Computed values

| crystal | space group | system | functional | remark | result |
|---|---|---|---|---|---|
| Ni₂Rh₃O₈ | R3̄m, no. 166 | - | Meep, on r²SCAN+U | - | wire-grid PER at 365 nm 10.0 dB; optical transmission through the wire-grid polarizer (WGP) at 365 nm 80 % |
| Ba₃Si₆O₇(CN₂)₂N₄ | P1, no. 1 | - | PBE0 | - | total magnetic moment per atom 0.00 Bohr magnetons per atom |
| NbAl₂ | I4/mmm, no. 139 | - | PBEsol | - | total magnetic moment per atom 0.00 Bohr magnetons per atom |
| Ag₃NOF₈ | P4/n, no. 85 | (100) surface plane | r²SCAN+rVV10 | - | surface energy σ 0.34 J/m2 |
| Na₂Mg₂Al(PO₄)₃ | C2, no. 5 | - | r2SCAN | without LO-TO splitting | highest optical phonon frequency at Γ 1173 1/cm |
| Mg₄NiSi | Cmce, no. 64 | - | r2SCAN | - | total magnetic moment per atom 0.00 Bohr magnetons per atom |
| SiBCP | R3m, no. 160 | - | r²SCAN+rVV10 | - | volume 11.0 Å³ per atom |
| Ba16ScGa7Nb8O48 | Fm-3m | - | r2SCAN | - | heat of formation -3.00 eV/atom |
| YThH4 | P4/mmm | spin-orbit: if heavy | the Boltzmann equation for a metal (on r²SCAN's electron-phonon coupling, with PBEsol's spin-orbit correction) | - | electron-phonon resistivity ρ_e-ph at T = 300 K 12.90 micro-ohm cm; r2SCAN electron-phonon resistivity at 300 K in the lowest-resistivity direction, including any SOC correction 12.63 micro-ohm cm; resistivity anisotropy ρ_max/ρ_min (r2SCAN, with any spin-orbit correction) 1.03; r2SCAN electron mean free path at 300 K, including any spin-orbit correction 16.2 nm; r2SCAN Drude scattering time τ of electrons at 300 K, including any SOC correction 26.3 fs; r2SCAN square-wire resistivity ρ (w = 8 nm, T = 300 K, any SOC correction included) 22.8 micro-ohm cm |
| LiAlGeO₄ | Imma, no. 74 | temperature: 300 | Boltzmann equation in r²SCAN | - | BTE-calculated mean phonon thermal conductivity κ_ph at 300 K using the r²SCAN functional 25.75 W/(m·K); minimum over directions of the r2SCAN lattice thermal conductivity (LTC) at 300 K 23.2 W/(m·K); lattice thermal conductivity anisotropy ratio κ_max/κ_min at 300 K (BTE, r2SCAN) 1.25; mean relative spectral width of the phonon modes at 300 K from Boltzmann transport theory at the r²SCAN level 0.85 %; wave-like tunneling fraction of the lattice thermal conductivity at 300 K from the Boltzmann transport equation with r2SCAN 1.98 % |
| In₄S₃ | C2/m, no. 12 | - | HSE06 | - | theoretical E_g^dir 1.91 eV |
| OsN₃F₂ | P1̄, no. 2 | - | DD-r²SCANH with spin-orbit coupling | - | theoretical VBM–CBM gap 4.55 eV |
| IrZnIn₂ | P4₂/mnm, no. 136 | - | HSE06 | - | theoretical VBM–CBM gap 0.46 eV |
| Sc₄Hf₃O₁₂ | P1̄, no. 2 | - | r2SCAN | - | heat of formation -3.82 eV/atom |
| CaAg₂Si₂ | Pmma, no. 51 | - | r2SCAN | - | density 5.42 g/cm³; formation energy with respect to competing phases 62 meV atom⁻¹; cohesive energy 3.68 eV/atom; density of states at the Fermi energy 0.33 per eV per atom |
| Sc₃GaO₆ | R3̄, no. 148 | - | HSE06 | - | theoretical E_g^dir 6.37 eV |
| Ti4CO2 | Cmmm | (110) surface | r2SCAN | - | surface energy σ 1.96 J/m2 |
| Sc₁₈C₂O₆N₉H | Pmmm, no. 47 | - | r2SCAN | - | volume 11.4 Å³ per atom |
| Hf₂Zr₅NbN₈ | Immm, no. 71 | - | a calculation of the electrons' pair interaction (RPA screening on LDA's bands) | - | Coulomb parameter μ 0.22 |
| KGaSb₄ | Pnma, no. 62 | temperature: 600, bands: hse06, carriers: electrons, doping: 19 | perturbation theory (r²SCAN) | - | ion-clamped dielectric constant passed to AMSET 11.9 |
| Mg₁₇HgSi₉ | R3, no. 146 | temperature: 300, bands: hse06, carriers: holes, doping: 19 | AMSET without the carriers' screening of phonons (r²SCAN's bands fitted to HSE06's, with spin-orbit coupling) | - | AMSET thermopower at 300 K for 10¹⁹ cm⁻³ hole doping 324 μV K⁻¹; maximum p-type power factor at 300 K from AMSET 37.0 μW/(cm K²); maximum p-type power factor along the best axis at 300 K from AMSET 37.3 μW/(cm K²); best-to-worst-axis S²σ ratio at 300 K from AMSET, at the hole concentration that maximises the best-axis S²σ 1.0; dimensionless figure of merit at 300 K, optimized over hole concentration, for an assumed phonon thermal conductivity 0.71 |
| HfGe | Cmcm | - | r2SCAN | - | shear modulus G 67 GPa; Young's modulus E 172 GPa |
| SrCdO₂ | I4₁/amd, no. 141 | - | Boltzmann transport at a constant relaxation time (r²SCAN's bands fitted to HSE06's, with spin-orbit coupling) | - | ratio of the maximum n-type power factor along the best axis to the worst-axis power factor at the same carrier concentration and 600 K 1.4; best-to-worst-axis S²σ ratio at 600 K, at the hole concentration that maximizes the best-axis S²σ 1.7; hole complexity factor at 600 K and p = 10²¹ cm⁻³ 10.3 |
| ordered In₀.₅Ga₀.₂₅Al₀.₂₅Te | P3m1, no. 156 | carriers: holes | a model fitted to full electron-phonon transport (PBEsol, on bands fitted to HSE06's, with spin-orbit coupling) | - | maximum p-type power factor (direction-averaged, from a model fitted to full matrix elements) 6.9 μW/(cm K²) |